triclinic AlAsIn$_{2}$Sb$_{2}$ [#1]
functional: PBEsol
median ħω of optical transitions: 2.887 eV